Formula; Symmetry; Functional; Result
tetragonal C16H40CuN14; I4/m, #87; r²SCAN+rVV10; C16 1.3 GPa
monoclinic O6ScV2; Cm, #8; r²SCAN+U; C46 4.1 GPa
Y6AgTe5; C2/m; r²SCAN+rVV10; C46 19.4 GPa
orthorhombic Ga5Sr6; Immm, #71; r²SCAN; "C44 13.8 GPa; C66 21.9 GPa"
triclinic BaCrF8Sr2; P-1, #2; r²SCAN+U; "C45 -3.1 GPa; C46 -0.8 GPa; C56 -0.9 GPa"
orthorhombic Hf2SbSc; Cmcm, #63; r²SCAN; "C44 43.1 GPa; C55 89.6 GPa; C66 45.3 GPa"
monoclinic Ca2O11P3V; P21/c, #14; r²SCAN+U; "C11 207 GPa; C12 47.8 GPa; C13 58.1 GPa; C22 117 GPa; C23 45.8 GPa; C33 180 GPa"
orthorhombic GaLaOS2; Pca21, #29; r²SCAN; "C11 116 GPa; C12 40.4 GPa; C13 24.7 GPa; C22 87.9 GPa; C23 39.4 GPa; C33 139 GPa"